* LiPbCoO4 in Imma: r2SCAN+U shear modulus 59 GPa, Young's modulus 148 GPa
* Pd$_{6}$Al(10-14) surface in R-3m, No. 166: r²SCAN work function 4.82 eV
* CeCoAl$_{4}$ in Pmma, No. 51: r²SCAN density 4.85 g/cm³, energy above competing phases 5 meV/atom, cohesive energy 4.33 eV/atom, states at Fermi level 0.35 per eV per atom
* Be$_{8}$Sn$_{7}$GeAs$_{12}$P$_{4}$(-121) surface in P1, No. 1: r²SCAN surface energy 0.91 J/m2